First-principles data

r²SCAN run on CaTlInBr3Cl in Cm finished: heat of formation = -1.63 eV atom⁻¹
HSE run on Ru4CN2O in P2/m (remark: doubtful: it includes the strain energy of another functional's geometry) finished: heat of formation = 0.65 eV atom⁻¹
SevenNet-l3i5 (machine-learned potential) run on MgNi2Ga in P4/mmm finished: heat of formation = -0.34 eV atom⁻¹
rVV10 run on Sn7Se2Te5 in C2/m (remark: doubtful: it includes the strain energy of another functional's geometry) finished: heat of formation = -0.32 eV atom⁻¹